First-principles data

[DFT-r2SCAN] ScFe4B8 [Immm] (remark: the magnetic order is undecided): largest atom-resolved magnetic moment = 2.71 μB, μ_0M = 0.00 T, absolute value of the spin polarization at E_F = 0.0 %, energy by which FM order is favored over the best competing order = -3 meV per magnetic atom
[DFT-r2SCAN] Be4MoSY2 [R-3m] (remark: the magnetic order is undecided): largest atom-resolved magnetic moment = 0.24 μB, μ_0M = 0.03 T, absolute value of the spin polarization at E_F = 43 %, energy by which FM order is favored over the best competing order = 1 meV per magnetic atom
[DFT-PBE] Al3VO6 [R32]: largest atom-resolved magnetic moment = 1.48 μB, μ_0M = 0.26 T, absolute value of the spin polarization at E_F = 100 %, energy by which FM order is favored over the best competing order = 0.0 meV per magnetic atom
[r2SCAN+U] Mn2MoO6 [P42/mnm]: largest atom-resolved magnetic moment = 3.20 μB, μ_0M = 1.00 T, absolute value of the spin polarization at E_F = 100 %, energy by which FM order is favored over the best competing order = 35 meV per magnetic atom